Simulation summary

formula; space group; case; measured; method; result
HT-clinoenstatite MgSiO₃; -; -; MgSiO3 (enstatite, Pbca): band gap 8.8 eV (300 K, normal-incidence specular reflectance); HSE06 hybrid DFT; theoretical smallest direct gap 6.78 eV
antiperovskite Fe₄N; -; -; formation enthalpy -2.55 kcal/mol (298 K); r2SCAN meta-GGA; ΔH_f -0.06 eV atom⁻¹
FeNbO₄ (iron niobium oxide); I4₁md; -; -; r²SCAN+U; "maximum on-site magnetic moment 4.00 Bohr magnetons; net magnetization 0.00 T; energy gain of the FM state over the most stable alternative spin configuration -79 meV per magnetic atom"
MgWRu2; Fm-3m; (331) surface; -; r2SCAN meta-GGA; specific surface energy 2.83 J/m²
RbAsO₂; Pbcm; -; -; r²SCAN+rVV10; "mass density 4.20 g/cm^3; energy relative to competing phases -37 meV per atom; energy of cohesion 4.08 eV atom⁻¹"
kröhnkite-type Na₂Cd(SO₄)₂·2H₂O(010) surface; -; -; -; r²SCAN+rVV10; specific surface energy 0.30 J/m²
MnFeGa intermetallic; Pnma; -; -; r2SCAN meta-GGA; theoretical electronic band gap 0.00 eV
AgCdAlTe₃ (silver cadmium aluminum telluride); Cm; -; -; HSE06 hybrid DFT; theoretical electronic band gap 1.33 eV
Y₃Pd intermetallic; Pnma; -; -; r2SCAN meta-GGA; "maximum on-site magnetic moment 0.07 Bohr magnetons; net magnetization 0.07 T; absolute value of the spin polarization at E_F 7 %"
SrO (strontium oxide); Pm3̄m; -; "SrO (Fm-3m): cohesive energy 1002 kJ/mol (heats of formation); SrO (rock salt, Fm-3m): density 5.009 g/cm³ (polycrystal)"; r2SCAN meta-GGA; "mass density 5.76 g/cm^3; energy relative to competing phases 381 meV per atom; energy of cohesion 4.91 eV atom⁻¹"
Mn2FeMoO6; P1; -; -; r²SCAN+U; magnetization M 0.40 Bohr magnetons per atom
SiBr₂Cl₂; C2/c; -; -; DD-RSH-CAM with spin-orbit coupling; theoretical excess of the smallest direct bandgap over the fundamental bandgap at the DD-RSH-CAM level 0.11 eV